compound  symmetry  system  theory  remark  result  experiment
CeTe3  -  two-dimensional structure  GGA-PBE  doubtful  net moment 0.17 μB/atom  -
GaN  -  -  PBE0  -  theoretical band gap 3.53 eV  band gap = 3.39 eV (300 K)
SnAs2Se4  -  two-dimensional structure, in the unit cell of SnSc2Se4  rev-vdW-DF2  -  mean distance to the nearest neighbour 2.702 Å; height between the outermost atoms 10.48 Å; mean distance from the As site to its 6 nearest neighbours 2.742 Å  -
ZnBa3P2Se  P4/mmm, tetragonal  in the unit cell of Ba3ZnP2S  GGA-PBE  -  theoretical band gap 0.30 eV  -